DFT results

Task: estimate the RPBE//rev-vdW-DF2 result for the reaction 4 RuSi(s) + Ru(Me-amd)2(CO)2(g) → Si3N4(s) + SiO2(s) + 5 Ru(s) + 11/2 C(s) + 9/2 CH4(g) (Me-amd: N,N'-dimethylacetamidinate) (remark: this method missed its lab check, putting depositions too far uphill).
Answer: reaction energy (electronic) -9.38 eV, Gibbs free energy of reaction at 200 °C and 1 bar partial pressure of each gas -10.67 eV, Gibbs free energy of reaction at 300 °C and 1 bar partial pressure of each gas -10.87 eV and Gibbs free energy of reaction at 400 °C and 1 bar partial pressure of each gas -11.06 eV